| compound | symmetry | case | method | E$_{f}$ [eV per atom] |
|---|---|---|---|---|
| RhTiS3 | P-1 | no spin | r2SCAN+rVV10 | -1.1 |